DFT results

orthorhombic NbCoSi (Pnma)
functional: r2SCAN
energy of formation: -0.69 eV/atom